DFT results

- KHg2AlTe4 [P3121]: r2SCAN meta-GGA formation energy -0.56 eV per atom
- MnCu [P4/nmm]: r2SCAN meta-GGA formation energy -0.06 eV per atom